Computed values

Task: estimate the r2SCAN+U result for NiCdPbF$_6$ [P-31c, #163].
Answer: m$_e$* 0.67 m0

Q: What does r2SCAN + spin-orbit coupling give for HgK$_2$F$_4$ [Fdd2, #43]?
A: The valence-band spin splitting is 28 meV and the SOC-induced conduction-band spin splitting is 0.00 meV.

Q: What does r2SCAN+rVV10 give for NpTl$_8$Se$_6$ [R-3, #148]?
A: The atomic volume is 31.5 Å3/atom.

Q: What does r2SCAN+rVV10 give for MgTlAsI$_6$ [P312, #149]?
A: The Tl 6s orbital occupancy per atom is 2.0, the occupied Tl 6s band center relative to the valence band maximum is -3.94 eV, the Tl 6p orbital occupancy per atom is 1.0, the As 4s orbital occupancy per atom is 2.0, the occupied As 4s band center relative to the valence band maximum is -10.10 eV and the As 4p orbital occupancy per atom is 2.7.

Task: estimate the r2SCAN+rVV10 result for C$_{12}$H$_{14}$N$_4$S$_2$ [P-1, #2].
Answer: S 3p orbital occupancy per atom 3.9 and occupied S 3p band center relative to the valence band maximum -2.68 eV

Q: What does r2SCAN give for YScTeSe [R3m]?
A: The reflectance at 450 nm is 23 %, the reflectance at 550 nm is 32 %, the reflectance at 633 nm is 48 % and the reflectance at 650 nm is 53 %.

Q: What does r2SCAN give for La3Tl [Pm-3m]?
A: The partial DOS of La 5d states at E$_F$ per eV and La atom is 1.12, the partial DOS of La 4f states at E$_F$ per eV and La atom is 0.12, the partial DOS of Tl 6s states at E$_F$ per eV and Tl atom is 0.006 and the partial DOS of Tl 6p states at E$_F$ per eV and Tl atom is 0.54.

Q: What does r2SCAN+rVV10 give for UCuFrSe$_3$ [Cmcm, #63]?
A: The E$_f$ is -1.32 eV/atom.